Within LAK on r2SCAN geometries, an O atom (bonded to 2 In and 2 Zn; 3.26 Å from the defect) at interstitial H (charge +1; as a hydroxyl; nearest metals Zn at 2.5 Å, In at 2.6 Å, Zn at 2.6 Å, In at 2.8 Å and In at 3.0 Å) in low-density a-InGaZnO4 (ρ = 4.75 g/cm³) (remark: such values missed their lab check; a learned potential made the glass) is found to have a ¹⁷O QCC (C_Q) of -1.19 MHz.